Computed values

r2SCAN meta-GGA gives Ta<sub>3</sub>Nb<sub>3</sub>B<sub>8</sub> in P-1, triclinic a mean nearest-neighbour (NN) distance of niobium for a coordination number of 7 of 2.422 Å.